Calculated properties

1. AgInAt4 [I-4]: PBEsol lowest optical phonon at the zone centre (negative if imaginary) 19.75 cm⁻¹
2. Y2ScMg [P4mm]: HSE06 lowest optical phonon at the zone centre (negative if imaginary) 95.91 cm⁻¹
3. Zr2GaSb3 [P-4m2], +3.6% shear strain between [100] and [001]: PBEsol lowest optical phonon at the zone centre (negative if imaginary) 85.20 cm⁻¹
4. CoNi2Ag [R-3m]: r2SCAN lowest optical phonon at the zone centre (negative if imaginary) 64.84 cm⁻¹
5. Mn3Pt2 [P4/mmm]: r2SCAN (remark: not the ground state; doubtful) lowest optical phonon at the zone centre (negative if imaginary) 51.52 cm⁻¹
6. ordered Hf0.5Ti0.5O2 [Pmn21]: PBEsol lowest optical phonon at the zone centre (negative if imaginary) 58.40 cm⁻¹
7. MgAg2SiTe4 [I-4]: PBEsol lowest optical phonon at the zone centre (negative if imaginary) 26.33 cm⁻¹
8. hexagonal Pd2Ge [P-62m], +2% biaxial strain in the (0001) plane: SevenNet-l3i5 (machine-learned potential) lowest optical phonon at the zone centre (negative if imaginary) 37.55 cm⁻¹
9. La4N2S3 [C2/c], +3% uniaxial strain along [010]: r2SCAN lowest optical phonon at the zone centre (negative if imaginary) 71.95 cm⁻¹, mean electronic relative permittivity 6.295, long-wavelength refractive index (mean over directions) 2.509
10. Ag2HfP2 [P-3m1]: LDA lowest optical phonon at the zone centre (negative if imaginary) 83.83 cm⁻¹
11. Al2GeS [I-42d], -1.5% biaxial strain in the (110) plane, other dimensions held: PBEsol lowest optical phonon at the zone centre (negative if imaginary) 80.96 cm⁻¹
12. AuInTe2 [P1], -1.6% biaxial strain in the (001) plane: r2SCAN lowest optical phonon at the zone centre (negative if imaginary) 24.35 cm⁻¹, mean electronic relative permittivity 10.24, long-wavelength refractive index (mean over directions) 3.200 [experiment: AuInTe2 (amorphous): refractive index 3.8 (film, at 650 nm)]